DFT results

Compound; Space group; experiment; Functional; Result
ScAl3O6; R3; -; PBEsol; "mass per unit volume 3.986 g cm⁻³; mean nearest-neighbour distance 1.888 angstrom; lattice constant a 4.921 angstrom; c lattice constant 13.22 angstrom; mean bond length between the Sc site and its 6 nearest neighbours 2.107 angstrom"
MgCuSn2H6; Amm2; -; PBE; "mass per unit volume 3.873 g cm⁻³; mean nearest-neighbour distance 1.613 angstrom; lattice constant a 6.024 angstrom; cell length b 3.343 angstrom; c lattice constant 14.11 angstrom; mean bond length between the Cu site and its 4 nearest neighbours 1.747 angstrom"
wurtzite AlP; P63mc; AlP (F-43m): density = 2.42 g/cm³; PBE; "mass per unit volume 2.307 g cm⁻³; mean nearest-neighbour distance 2.382 angstrom; lattice constant a 3.886 angstrom; c lattice constant 6.379 angstrom; mean bond length between the P site and its 4 nearest neighbours 2.384 angstrom"
antiperovskite Sc3SnC; -; a = 4.516 Å (cubic antiperovskite); PBEsol; "mass per unit volume 4.890 g cm⁻³; mean nearest-neighbour distance 2.428 angstrom; lattice constant a 4.484 angstrom; mean bond length between the Sn site and its 12 nearest neighbours 3.171 angstrom"